We ran r2SCAN+rVV10 on the band of the symmetric B-H stretch of BH2 bonded to Ge (one mode per cell) at the reacting site after the step BH3(g) → BH2* + H* (at two bonded surface atoms (bare Ge and bare Ge)) on otherwise H-covered Si(110) (1.3 nm² cell) (remark: the product may have lower forms) and found that its harmonic wavenumber is 2574 cm-1, its anharmonic wavenumber (Morse estimate) is 2475 cm-1 and its harmonic wavenumber with D in place of H is 1861 cm-1.

We ran rev-vdW-DF2 on the band of the O-H stretch of OH bonded to Ru (one mode per cell) at the reacting site after the step O-Ru(C5H5)* + H2O + H2O → O-Ru(OH)* + CpH + H2O (earlier: RuCp2 binds at O-H and loses Cp as CpH) on low-cristobalite SiO2(101) (single-silanol coverage: 4.9 nm⁻²) (1.6 nm² cell) (remark: such values missed their lab check in r2SCAN+rVV10; the product may have lower forms) and found that its harmonic wavenumber is 3676 cm-1.

We ran rev-vdW-DF2 on the band of the bend of CH bonded to two C (mixed with the skeletal bend at C bonded to two C and Si; the 8th highest in wavenumber of 9 such; one mode per cell) at the reacting site after the step N-H* + SiPh(OMe)3 → N-SiPh(OMe)2* + MeOH on β-Si3N4(0001) with 6.0 NH2 and 6.0 NH per nm² (1.5 nm² cell) (remark: such values missed their lab check in r2SCAN+rVV10; the product may have lower forms) and found that its harmonic wavenumber is 726 cm-1.

When the band of the symmetric C-H stretch of CH2 bonded to C and Ga (one mode per cell) at the reacting site after the step O-H* + GaEt3 → O-GaEt2* + C2H6 on hydroxylated monoclinic HfO2(-111), with 2.3 terminal OH and 2.3 bridging OH per nm² (1.3 nm² cell) is calculated with rev-vdW-DF2 (remark: such values missed their lab check in r2SCAN+rVV10; the product may have lower forms), the harmonic wavenumber is 2925 cm-1.